DFT results

Crystal, Space group, System, Functional, Remark, Result
tetragonal Al4 Sr1, I4/mmm, -, optB88-vdW, -, density of states within about 0.4 eV of the Fermi level 0.279 states/eV per atom
hexagonal N2 W1 Zr1, P-6m2, "Sn_Zr, Sn doping level: 25%", PBE, -, density of states within about 0.4 eV of the Fermi level 0.397 states/eV per atom
tetragonal In1 P1 Pt5, P4/mmm, -, PBEsol, -, density of states within about 0.4 eV of the Fermi level 0.264 states/eV per atom
monoclinic C2 Hf5 N3, C2/m, "O_N (site 2 of 2), site fraction 1/9", PBEsol, -, density of states within about 0.4 eV of the Fermi level 0.238 states/eV per atom
orthorhombic I4 Sb1, Imma, "Ge_Sb, site fraction 1/6", LDA, -, density of states within about 0.4 eV of the Fermi level 0.695 states/eV per atom
ScCd3, P63/mmc, "Lu substituting for Sc, 1 in 6", PBE, -, density of states within about 0.4 eV of the Fermi level 0.557 states/eV per atom
rhombohedral C1 Hf5 N4, R-3m, "O_N (site 1 of 2), O doping level: 25%", r2SCAN, -, density of states within about 0.4 eV of the Fermi level 0.307 states/eV per atom
antifluorite Mg2Pb, -, "Al_Pb, Al doping level: 25%", LDA, -, density of states within about 0.4 eV of the Fermi level 0.251 states/eV per atom
orthorhombic Mo1 Ta1, Cmmm, -, optB88-vdW, -, density of states within about 0.4 eV of the Fermi level 0.715 states/eV per atom
Si2GeC, Ama2, -, MS2, -, density of states within about 0.4 eV of the Fermi level 0.127 states/eV per atom
AlB2-type HfB2, P6/mmm, -, MS2, -, density of states within about 0.4 eV of the Fermi level 0.090 states/eV per atom
monoclinic Ir2 Ni1 Pd1 Si4, Pm, -, r2SCAN, -, density of states within about 0.4 eV of the Fermi level 0.240 states/eV per atom
tetragonal B3 Nb2 V1, I4/mmm, -, PBEsol, -, density of states within about 0.4 eV of the Fermi level 0.244 states/eV per atom
inverse perovskite Sc3InC, -, -, PBE, "doubtful: the average over energy may be far from the value at the Fermi level itself, and can even change the other way", density of states within about 0.4 eV of the Fermi level 0.312 states/eV per atom
Ga3AlAsSb3, P3m1, "Se substituting for Sb (next to 3 Al and 1 Ga), 16.7% Se", WC, -, density of states within about 0.4 eV of the Fermi level 0.152 states/eV per atom
Cr3Si-type Mo3Si, -, -, LDA (VWN), -, density of states within about 0.4 eV of the Fermi level 0.484 states/eV per atom
trigonal Al5 Cu2 Ni2 Pt1, P3m1, -, PBE, -, density of states within about 0.4 eV of the Fermi level 0.311 states/eV per atom
cubic Bi1 Si3, Im-3m, -, RPBE, -, density of states within about 0.4 eV of the Fermi level 0.493 states/eV per atom
L10 NiCu, -, "Mo_Cu, site fraction 1/16", PBE, doubtful, density of states within about 0.4 eV of the Fermi level 0.960 states/eV per atom
orthorhombic Al8 Cu4 Y1, Immm, "Y_Al (q = 0) (14-fold site), supercell of 26 atoms", PBE, -, density of states within about 0.4 eV of the Fermi level 0.323 states/eV per atom
orthorhombic ordered Sn0.25Si0.25Ge0.5, Pmn2_1, "Ga_Sn, site fraction 1/8", r2SCAN, -, density of states within about 0.4 eV of the Fermi level 0.093 states/eV per atom
tetragonal Co1 Cu2 Ni1, P4mm, "Au_Cu (next to 8 Cu and 4 Ni), -3.6% biaxial strain in the (001) plane, 1/18 doping", r2SCAN, -, density of states within about 0.4 eV of the Fermi level 0.643 states/eV per atom; spin polarisation near the Fermi level -56.04 %; net spin moment of the cell 20.24 μB; largest spin moment on one atom 1.859 μB
Mg5Pb, P-62m, -, r2SCAN, -, density of states within about 0.4 eV of the Fermi level 0.395 states/eV per atom
orthorhombic In1 Sb1, Cmcm, -, PBE, -, density of states within about 0.4 eV of the Fermi level 0.409 states/eV per atom